Gd-doped Pbcn HfO2 (6.25 cat.% Gd) with compensating O vacancies on 1.56% of O sites, clamped to the polar phase's (001) plane at -2% biaxial strain, in its own lowest orientation, one quasi-random Hf30Gd2O63 cell | GGA-PBEsol (remark: not checked against measurements; 4f levels left out) | calculated VBM–CBM gap (counting any defect levels) 3.48 eV
tetragonal (P42/nmc) HfO2 with Ba on 3.12% of the cation sites and Nb on 6.25% of the cation sites, stress-free, one quasi-random Hf29Nb2BaO64 cell | DFT-LDA (remark: not checked against measurements; the tetragonal cell is distorted, and is tetragonal only on average) | calculated VBM–CBM gap (counting any defect levels) 3.29 eV
B3-type AlN with cation-site occupancies of 4.17% Zn and 4.17% Ge, stress-free, one quasi-random Al44Zn2Ge2N48 cell | HSE06 on r²SCAN+rVV10 geometries (remark: this method missed its lab check) | calculated VBM–CBM gap (counting any defect levels) 3.32 eV
La:HfO2 in the antipolar Pbca phase, 6.25 cation% La, with compensating V_O on 1.56% of O sites, clamped to the polar phase's (001) plane at +2% biaxial strain, in its own lowest orientation, one quasi-random Hf30La2O63 cell | HSE06 on r²SCAN+rVV10 geometries (remark: not checked against measurements) | calculated VBM–CBM gap (counting any defect levels) 5.30 eV